compound; symmetry; system; method; remark; result
C18H16S2; P21/c; at 4.5 GPa; r²SCAN+rVV10; doubtful; mh* (harmonic average over directions) 2.511 m_e
Hf4VS8Te2; P3m1; -; rVV10; -; "C13 11.61 GPa; C33 42.67 GPa; C44 9.60 GPa; maximum site-projected spin moment 1.285 Bohr magnetons; Hill-averaged Poisson ratio 0.253"